{"compound": "ErZrCo₂", "space_group": "P4/mmm", "method": "PBEsol", "mean atomic volume [Å³ per atom]": 16.4}
{"compound": "Mo2V2S3Te5", "space_group": "P3m1", "method": "rVV10", "lowest zone-center optical phonon frequency (negative if imaginary) [cm⁻¹]": 14.99}
{"compound": "CdMoIr₂", "space_group": "P4/mmm", "method": "PET-MAD-S 1.6 (machine-learned potential)", "C44 [GPa]": 116.7, "Poisson's ratio (Voigt–Reuss–Hill average)": 0.288, "polycrystalline P-wave velocity [km s⁻¹]": 4.557, "S-wave velocity of the polycrystalline material [km s⁻¹]": 2.485, "elastic-constant Debye temperature T_D [K]": 330.0}
{"compound": "Mo₃GaC₂", "space_group": "P6₃/mmc", "system": "fixed Cr₃GaC₂ cell", "method": "GAM", "D(E) averaged from about 0.4 eV below to about 0.4 eV above E_F [states/eV per atom]": 0.581}